Calculated properties

## underdense amorphous InGaZnO4 of density 4.75 g/cm³, Ga atom (bonded to 4 O; 3.02 Å from the defect) at an O vacancy (charge 0; the missing O was bonded to 2 In and 1 Zn; nearest metals Zn at 1.6 Å, In at 1.9 Å, In at 2.5 Å, Ga at 3.0 Å and Ga at 3.5 Å)
HSE06 on r2SCAN geometries results
remark: such values missed their lab check; a learned potential made the glass
quadrupole interaction constant C_Q of the ⁷¹Ga nucleus: -18.6 MHz